Simulation summary

F interstitial near the amorphous Al2O3/amorphous InGaZnO4 interface, z = 0.2 Å into a-Al2O3 (z = 0 at interface 1), nearest bonded atoms 2 Al at q = +1 and 3 Al at q = -1 by TASK (remark: one site in one model; one charge is only metastable; the glass itself may hold the carrier; includes a wider rearrangement of the stack; involves a charge at which the stack's own anions bond to each other; the defect moves or rebonds away from this site; the same calculation in HSE06 missed its lab check) => +1/0 CTL referenced to the VBM of amorphous InGaZnO4 -0.20 eV, +1/-1 CTL referenced to the VBM of amorphous InGaZnO4 -0.17 eV
interstitial O near the interface of amorphous SiO2 on amorphous InGaZnO4 (model 2), 6.3 Å into the amorphous InGaZnO4 from interface 2, bonded to 1 Ga + 1 In + 1 Zn at charge +2, bonded to 1 Ga + 1 In + 1 Zn at charge -2 by HSE (remark: one site in one model; the defect moves or rebonds away from this site; this method missed its lab check) => +1/0 CTL referenced to the VBM of amorphous InGaZnO4 1.05 eV, conduction band minimum of amorphous InGaZnO4 minus the (+1/0) charge transition level 1.57 eV, +1/0 CTL referenced to the VBM of amorphous SiO2 1.81 eV, conduction band minimum of amorphous SiO2 minus the (+1/0) charge transition level 5.67 eV
O interstitial near the amorphous HfO2/amorphous InGaZnO4 interface, 0.8 Å into the amorphous InGaZnO4 from interface 2, bonded to 1 Hf + 1 In + 1 O at charge +1, bonded to 1 Ga + 2 Hf at charge -2 by HSE (remark: one site in one model; this method missed its lab check) => +1/0 CTL referenced to the VBM of amorphous InGaZnO4 1.61 eV, conduction band minimum of amorphous InGaZnO4 minus the (+1/0) charge transition level 1.01 eV, +1/0 CTL referenced to the VBM of amorphous HfO2 1.08 eV, conduction band minimum of amorphous HfO2 minus the (+1/0) charge transition level 4.47 eV